HSE06 hybrid DFT predicts that Bi2CaO6 (P-31m, No. 162) (-1% biaxial strain in the (0001) plane) has a calculated direct band gap of 3.291 eV, an E_strained − E_unstrained of 2.400 meV per atom and an average of the two in-plane principal stresses (tension taken as positive) of -2.634 GPa. r2SCAN meta-GGA predicts that SnPb3S4 (C2/m, No. 12) (+1.5% biaxial strain in the (001) plane) (remark: without LO-TO splitting) has a highest Γ-point phonon frequency of 230 1/cm. PBEsol+D3(BJ) predicts that AlInSe2 (Cc, No. 9) (remark: doubtful) has a me* of 0.28 mₑ. HSE06 hybrid DFT predicts that Ga5N4Sb (R3m, No. 160) has a calculated VBM–CBM gap of 0.0 eV.